Calculated properties

amorphous InGaZnO$_4$ cooled from the melt at 270 K/ps, Ga atom (bonded to 4 O; 3.83 Å from the defect) at an O vacancy holding two H (charge 0; as two H on metals; the missing O was bonded to 3 Zn; nearest metals Zn at 1.6 Å, Zn at 2.1 Å, Zn at 2.3 Å, Zn at 3.1 Å and In at 3.7 Å) | HSE06 on r²SCAN geometries (remark: such values missed their lab check; a learned potential made the glass) | ⁷¹Ga C_Q: 12.3 MHz